Computed values

rev-vdW-DF2 predicts that CaSn2ZnSe4 (space group P4mm) (at a pressure of 4 GPa) has a (V − V0)/V0 of -9.194 %.
r²SCAN gives Al2PSb (space group R3m) (at a pressure of 8 GPa) a (V − V0)/V0 of -9.165 %.
PBE predicts that ScVPSb (space group P63mc) (at a pressure of 20 GPa) has a (V − V0)/V0 of -13.36 %.
PBEsol predicts that Sn2FeNbO6 (space group P4/mmm) (at a pressure of 3 GPa) has a (V − V0)/V0 of -1.808 %.
r²SCAN predicts that InGaAl2N4 (space group P-6m2) (at a pressure of 8 GPa) has a (V − V0)/V0 of -4.055 %.
rev-vdW-DF2 gives WMoTe4 (space group P-6m2) (at a pressure of 1 GPa) a (V − V0)/V0 of -2.572 %.
r²SCAN gives LaSbSc2O6 (space group R32) (at a pressure of 12 GPa) a (V − V0)/V0 of -6.490 %.
r²SCAN gives KLaSn2O6 (space group P4/mmm) (at a pressure of 5 GPa) a (V − V0)/V0 of -2.747 %.
PBEsol predicts that CuNiSeTe (space group R3m) (at a pressure of 4 GPa) has a (V − V0)/V0 of -3.445 %.
PBEsol predicts that lonsdaleite (carbon) (space group P63/mmc) (at a pressure of 2 GPa) has a (V − V0)/V0 of -0.439 %.
PBEsol predicts that wurtzite aluminium phosphide (space group P63mc) (at a pressure of 1.5 GPa) has a (V − V0)/V0 of -1.655 %.
PBEsol gives K2SnGeCl6 (space group P4/mmm) (at a pressure of 2 GPa) a (V − V0)/V0 of -6.241 %.
PBEsol gives CsYO2 (space group P63/mmc) (at a pressure of 4.5 GPa) a (V − V0)/V0 of -4.524 %.
LDA gives HfW2VN2 (space group P4mm) (at 8 GPa) a (V − V0)/V0 of -2.335 %.
PBEsol gives ScV3As5 (space group P-62m) (at a pressure of 2 GPa) a (V − V0)/V0 of -2.742 %.
PBEsol predicts that Eu2CdZn (space group P4/mmm) (at a pressure of 3 GPa) has a (V − V0)/V0 of -6.233 %.
r²SCAN predicts that GaAl4P4As (space group R3m) (at a pressure of 2 GPa) has a (V − V0)/V0 of -2.179 %.
PBE gives Sr2SnPbO6 (space group P4/mmm) (at 6 GPa) a (V − V0)/V0 of -4.313 %.
PBEsol gives Zr2Ti3N5 (space group R-3m) (at a pressure of 6 GPa) a (V − V0)/V0 of -2.041 %.
PBE predicts that AlBN2 (space group P3m1) (at a pressure of 10 GPa) has a (V − V0)/V0 of -3.735 %.
LDA predicts that GeSi2N4 (space group R3m) (at a pressure of 7.5 GPa) has a (V − V0)/V0 of -2.397 %.
PBEsol gives Ag2Li3F5 (space group I4/mmm) (at 4.5 GPa) a (V − V0)/V0 of -5.364 %.
PBE+D3(BJ) predicts that MgSnO2 (space group P4mm) (at 2 GPa) has a (V − V0)/V0 of -7.469 %.
r2SCAN+D3(BJ) predicts that H4ScNF4 (space group I4/mcm) (at 4 GPa) has a (V − V0)/V0 of -7.198 %.
PBE predicts that LaPd2Ge2 (space group I4/mmm) (at a pressure of 4 GPa) has a (V − V0)/V0 of -3.501 %.
r²SCAN predicts that Cd2Zn3S4Se (space group R3m) (at a pressure of 1 GPa) has a (V − V0)/V0 of -1.429 %.
r²SCAN predicts that MgSr2TeO6 (space group P4/mmm) (at a pressure of 6 GPa) has a (V − V0)/V0 of -4.616 %.
PBE+D3(BJ) gives Rb5PI2 (space group P4/mmm) (at a pressure of 2 GPa) a (V − V0)/V0 of -17.96 %.
PBE gives Li2MgSb2O7 (space group I4/mmm) (at 12 GPa) a (V − V0)/V0 of -10.90 %.
PBEsol predicts that InBAsSb (space group R3m) (at a pressure of 1 GPa) has a (V − V0)/V0 of -1.546 %.
PBE gives wurtzite gallium(III) nitride (at a pressure of 5 GPa) a (V − V0)/V0 of -2.722 %.
PBE predicts that InPS4 (space group I-4) (at a pressure of 3 GPa) has a (V − V0)/V0 of -11.89 %.